{"compound": "RbMnCl2F", "space_group": "#123", "method": "r²SCAN+U", "calculated band gap [eV]": 4.68}
{"compound": "Rb5TlCl6", "space_group": "#12", "method": "r²SCAN+rVV10 shifted to the HSE06 gap", "refractive index at long wavelengths": 1.63, "electronic permittivity": 2.67, "refractive index at 589 nm": 1.66, "birefringence at long wavelengths": 0.000, "birefringence at 589 nm": 0.000, "Abbe number": 35}
{"compound": "Y5AsSe5", "space_group": "#12", "method": "r²SCAN+rVV10", "plasma frequency [eV]": 3.63, "rms Fermi velocity [×10⁵ m/s]": 6.85, "resistivity times mean free path [×10⁻¹⁶ Ω m²]": 26.4, "lowest plasma frequency [eV]": 3.11, "highest plasma frequency [eV]": 4.04, "resistivity times mean free path along best axis [×10⁻¹⁶ Ω m²]": 22.0}
{"compound": "Sr2MnIr3Ge4", "space_group": "#115", "method": "r²SCAN", "volume [Å³/atom]": 19.1}
{"compound": "Sc4RuGa", "space_group": "#123", "method": "r²SCAN", "quadrupole coupling size (Ga) [MHz]": 23.1, "highest NQR line (Ga) [MHz]": 11.6}
{"compound": "Gd3SbO3", "space_group": "C2/m", "method": "r²SCAN", "net moment [μB/atom]": 0.00}
{"compound": "Co2MnFe3(PO4)6", "space_group": "#146", "method": "r²SCAN+U", "hole mass (in the ab plane) [m_e]": 5.0, "hole mass (along c) [m_e]": 25}
{"compound": "Sc4CuAl3", "space_group": "P4/mmm", "method": "r²SCAN", "resistivity times mean free path along worst axis [×10⁻¹⁶ Ω m²]": 19.1}